Calculated properties

Compound, Symmetry, Theory, avg. Bader charge (Ta) [e], avg. Bader charge (Ni) [e], avg. Bader charge (Pt) [e]
NiPtTa2, "P4mm, No. 99", r2SCAN meta-GGA, 0.89, -0.52, -1.25